Computed values

With r²SCAN ΔSCF on r²SCAN+rVV10 geometries, we obtain for a surface W atom (bonded to 10 W, and to C and W of the adsorbate; level with the adsorbate-free surface's top heavy atom) beside the adsorbed product of the step W(CO)5* → W(CO)4* + CO* (earlier: W(CO)6 dissociates at its bond to CO) on clean W(110) (coverage = 0.88/nm2) (remark: its lab check passed, but had no case like this; the product may have lower forms) a W 4f7/2 core-level binding energy relative to E$_{F}$ (calibrated against one experimental peak) of 31.04 eV, a W 4f7/2 core-level shift with respect to the substrate line of -0.36 eV, an initial-state component of the W 4f7/2 binding energy shift with respect to the substrate line of -0.32 eV and a final-state term of ΔE$_{B}$(W 4f7/2) relative to the substrate peak of -0.04 eV.